According to r²SCAN, Sr2FeO4 (#139) has a bulk modulus of 125 GPa.
At the r²SCAN level, CaNiC2 (#38) shows a density of 4.10 g/cm³, an energy above competing phases of 14 meV/atom, a cohesive energy of 5.75 eV/atom and a states at Fermi level of 0.09 per eV per atom.
At the r²SCAN level, ZrNiGe (#62) shows a density of 7.93 g/cm³, an energy above competing phases of 33 meV/atom, a cohesive energy of 5.56 eV/atom and a states at Fermi level of 0.17 per eV per atom.
According to RPBE, Sc2Ni2Pb (#65) (compare: mixture) has a band gap in RPBE of 0.00 eV.